Computed values

Calculations on SrCaAg2Br6 (space group R3, no. 146) with HSE06 yield a computed band gap of 3.4 eV.
Calculations on NpP2O6F2 (space group C2/m, no. 12) with HSE06 yield a computed band gap of 3.7 eV.
With r²SCAN+rVV10, we obtain for Na2AgCdCl5 (space group Cmc21, no. 36) a computed band gap of 3.0 eV.
Calculations on Cs2AgAu (space group Amm2, no. 38) with HSE06 yield a computed band gap of 0.0 eV.